Within r²SCAN, W at the Σ5 (210)/[001] symmetric tilt GB in body-centred cubic Mo (most stable site, one solute atom per 0.89 nm²) is found to have a distance from the W solute to the nearest Mo atom of 2.71 Å, a Bader charge of the tungsten solute of -0.14 e and a V_Voronoi of the W solute of 16.0 Å³.